Task: estimate the r²SCAN result for Y2Ni4Ge3P in P4mm (remark: metallic, and in good metals electrons carry most of the heat).
Answer: bulk over shear modulus 2.08, longitudinal sound speed 5.56 km/s, transverse sound speed 3.01 km/s, mean sound speed 3.36 km/s, Debye temperature 402 K and minimum lattice thermal conductivity 1.0 W/(m K)

Q: What does r2SCAN+rVV10 give for L-SbOF in Pnma?
A: The bulk over shear modulus is 1.56, the longitudinal sound speed is 3.41 km/s, the transverse sound speed is 2.01 km/s, the mean sound speed is 2.22 km/s, the Debye temperature is 262 K and the minimum lattice thermal conductivity is 0.65 W/(m K).

Task: estimate the r²SCAN result for cubic Gd₂Ge₂O₇.
Answer: bulk over shear modulus 1.81, longitudinal sound speed 6.94 km/s, transverse sound speed 3.92 km/s, mean sound speed 4.36 km/s, Debye temperature 577 K and minimum lattice thermal conductivity 1.6 W/(m K)

Task: estimate the r²SCAN result for Y₃Si₃O₁₀F in P2₁/c.
Answer: bulk over shear modulus 2.15, longitudinal sound speed 7.10 km/s, transverse sound speed 3.81 km/s, mean sound speed 4.25 km/s, Debye temperature 547 K and minimum lattice thermal conductivity 1.5 W/(m K)